CaGa$_2$Ru [Pnma], ruthenium-99 Mössbauer spectra; DFT-r2SCAN; isomeric shift of ruthenium referred to Ru metal -0.35 mm/s; ruthenium nuclear quadrupole coupling e²Qq 0.50 mm/s; V$_{zz}$ at the Ru nucleus 6.51 ×10²¹ V/m²; η of the EFG at Ru 0.82